Task: estimate the r2SCAN+rVV10 result for RbCeS2 (space group R-3m).
Answer: ab-plane hole mass 23 mₑ

Task: estimate the DFT (r2SCAN) result for Sr4SnRuO8 (space group P4/mmm).
Answer: computed band gap in the presence of spin-orbit coupling 0.00 eV